Computed values

monoclinic Yb(HF)(BF4)2F (P21/m) was studied in r2SCAN shifted to the HSE06 gap, where its static refractive index n(0) equals 1.37, its optical permittivity ε_opt equals 1.89, its n(589 nm) equals 1.38, its long-wavelength birefringence equals 0.009, its 589 nm birefringence equals 0.009 and its reciprocal dispersive power equals 160.